| Compound | Space group | Case | Method | Remark | Interaction energy of the pair (negative for attraction) [eV] |
|---|---|---|---|---|---|
| Al$_{4}$RhTi$_{7}$C$_{4}$ | P-3m1, no. 164 | dopant pair: middle | HSE06 | doubtful: it includes the strain energy of another functional's geometry | -0.527 |